Calculated properties

Calculations on S substituting for Al at the coincidence interface of Al-terminated θ-CuAl2(001) with O-terminated α-quartz SiO2(0001) (substitutional solute on the Al sublattice at 1.3 Å from the interfacial plane, 1.08 nm² per solute, 3:5 supercell matching, rotation 15°, in-plane strain in SiO₂ of 3.5% and -0.4%) with DFT-r2SCAN (remark: not checked against measurements; an idealized interface, with no sites tried inside the SiO2; the partner has distorted; the solute relaxes over 1 Å off that site) yield a segregation energy relative to a substitutional site in bulk CuAl₂ (negative = favorable segregation) of -1.08 eV.

Calculations on D023 Al3Zr (I4/mmm) (r2SCAN structure) with LAK yield a resistivity–mean free path product for transport along a, constant-λ approximation of 16.3 ×10⁻¹⁶ Ω m², a (ρ₀λ)_c, constant mean free path of 29.7 ×10⁻¹⁶ Ω m² and a constant-mean-free-path ρλ (harmonic mean over the three principal axes) of 19.2 ×10⁻¹⁶ Ω m².

Calculations on gaseous Al(AsH3) (name: (arsine)aluminium) with ωB97M-V without VV10//ωB97X-D3(BJ) yield a μ_tot of 1.76 D.

With HSE06-D3(BJ)//r2SCAN+rVV10, we obtain for MoCl5 adsorbed on a full inhibitor layer of butylphosphonic acid (bound by BuPO3H2 + OH* → PC4H10O3* + H2O; 3.4 per nm²), less one molecule per cell, on a-SiO₂ (4.1 OH/nm²) (supercell area of 1.45 nm²) (remark: not checked against measurements; one patch of a glass that a learned potential made; the slab has a lower form) a molecular E_ads, negative for exothermic adsorption of -1.83 eV.